Simulation summary

crystal & space group & functional & √⟨u²⟩ per Cartesian component for Cu at 298 K [Å] & √⟨u²⟩ per Cartesian component for P at 298 K [Å] & √⟨u²⟩ per Cartesian component for Se at 298 K [Å] \\
\hline
copper selenophosphate & I$\bar{4}$2m & r²SCAN & 0.130 & 0.088 & 0.099 \\